## cadmium sulfite-II [No. 14]
r2SCAN shifted to the HSE06 gap results
refractive index at 589 nm (at 4° from c): 1.76
refractive index at 589 nm (along b): 1.77
refractive index at 589 nm (nearly perpendicular to the bc plane): 1.81

## RbAgZrSe3 [P21/m]
r2SCAN+rVV10 results
band centre from the valence band top (filled shells, Se 4p): -2.61 eV